Calculated properties

We ran DFT-PBEsol on Cs3TeO4F (space group No. 215) (ε_biax = -1.5% in the (111) plane) and found that its strain-induced change in total energy is 1.585 meV/atom and its direction-averaged in-plane stress σ_ip (positive for tension) is -0.681 GPa.
We ran DFT-PBEsol on Pt4S7Te (space group No. 160) and found that its electron effective mass is 0.35 mₑ.
We ran PET-OMAD-S (machine-learned potential) on Mo2RhCu intermetallic (space group No. 47) and found that its volume is 13.8 Å^3/atom.
We ran PET-MAD-S 1.6 (machine-learned potential) on Si2CN4 (space group Aea2) (-2.4% uniaxial strain along [100]) and found that its strain-induced change in total energy is 3.263 meV/atom and its axial stress under uniaxial loading (tensile positive) is -3.385 GPa.
We ran r2SCAN+D3(BJ) on KB3S5 (space group P1) (+2.4% uniaxial strain along [010]) and found that its computed minimum direct band gap is 2.962 eV.
We ran DFT-r2SCAN on LuCuOTe (space group No. 129) and found that its ΔE_f is -1.95 eV per atom.
When SrCa2Al intermetallic (space group No. 123) is calculated with HSE12s, the Θ_D (elastic) is 252.9 K.
We ran HSE12+SOC on WV3N4 (tungsten vanadium nitride) (space group No. 35) and found that its computed E_g is 0.00 eV.
We ran PET-OMat-S (machine-learned potential) on CaCuB (calcium copper boride) (space group No. 187) and found that its lowest q = 0 optical phonon frequency ν_opt (minus sign if imaginary) is 159.3 cm⁻¹.
When K2NaTa3O9 (space group P-3m1) is calculated with MACE-MPA-0+D3(BJ) (machine-learned potential), the volume is 12.7 Å^3/atom.
We ran GLLB-SC on GeSiO4 (space group No. 65) ((001)-plane biaxial strain: -3%, cell clamped out of plane) and found that its computed E_g is 6.44 eV.
We ran DFT (LDA) on Sc2InN3 (scandium indium nitride) (space group No. 164) (uniaxial strain ∥ [0001]: +1%) and found that its computed E_g is 0.88 eV.